Within r2SCAN, Rh2Cu3 (space group I4/mmm) (at 4 GPa) (remark: without LO-TO splitting) is found to have a highest-frequency Γ mode without LO–TO splitting of 258 1/cm.

Within HSE06, trigonal K2CrO2 (space group P-3m1) (remark: without LO-TO splitting) is found to have a highest-frequency Γ mode without LO–TO splitting of 574 1/cm.

RhPtAl2 (space group Cmmm) was studied in HSE06 (remark: doubtful: it includes the strain energy of another functional's geometry), where its formation energy equals -1.22 eV per atom.

Within r²SCAN+rVV10, orthorhombic SrAu2InSn (space group Imm2) is found to have an electronic density of states near the Fermi level (within about 0.2 eV) of 0.411 states/eV per atom.

tetragonal CuGa3P2S2 (space group P-4m2) was studied in MACE-MPA-0 (machine-learned potential), where its elastic stiffness constant C44 equals 42.15 GPa, its Poisson's ratio νH in the Hill approximation equals 0.304, its longitudinal wave velocity of the polycrystalline aggregate equals 5.339 km s⁻¹, its vt (polycrystal) equals 2.833 km s⁻¹ and its elastic Debye temperature θD equals 346.7 K.

Within r²SCAN50, GaAlAsSb (space group Pmm2) (at 3 GPa) is found to have a calculated energy gap of 3.01 eV.

Within PBEsol, KLuIn2Br6 (space group R3) is found to have a CBM effective mass of 0.95 m_e.

orthorhombic MgSiN2 (space group Pna21) (+1.5% biaxial strain in the (100) plane) was studied in PBEsol, where its volume per atom equals 10.9 Å3/atom.

beta-Ti3Au (space group Pm-3n) was studied in PBEsol, where its e-ph coupling constant equals 0.392 and its electron MFP at 300 K equals 3.873 nm.

Within rVV10, CaClI (space group C2/m) (at 1 GPa) is found to have a lowest optical-branch frequency at the BZ center (negative for an imaginary mode) of 40.67 1/cm.

monoclinic K2Li2ThO4 (space group C2/m) was studied in PBEsol (remark: without LO-TO splitting), where its highest-frequency Γ mode without LO–TO splitting equals 562 1/cm.

orthorhombic Sn2Pb3Si3 (space group Cmm2) (+1% (001) biaxial strain, out-of-plane dimension fixed) was studied in PBEsol+D3(BJ), where its electronic density of states near the Fermi level (within about 0.2 eV) equals 0.173 states/eV per atom.

Within PBEsol, monoclinic ordered Ga0.4Al0.6As (space group Cm) (at a pressure of 2 GPa) is found to have a lattice parameter a of 13.18 Å, a lattice parameter b of 3.976 Å, a c-axis length of 9.732 Å, a volumetric mass density of 4.454 g/cm^3, an average nearest-neighbor distance ⟨dNN⟩ of 2.432 Å and a d_min(As–first shell) of 2.429 Å.

Within LDA, cubic Ba4Pt (space group Pm-3m) is found to have an electronic density of states near the Fermi level (within about 0.2 eV) of 0.795 states/eV per atom.

Within GFN1-xTB (tight binding), AlB4N5 (space group R3m) (-0.5% biaxial strain in the (0001) plane) is found to have a volume per atom of 6.9 Å3/atom.

CsCaP (space group P-62m) was studied in optB88-vdW, where its volume per atom equals 32.6 Å3/atom.